With DFT (r2SCAN), we obtain for AgCdP2Y in P3m1 (gap: HSE06, wavelength: 589, thickness: 500) a calculated Kane energy of the transition across the least direct gap of 2.23 eV.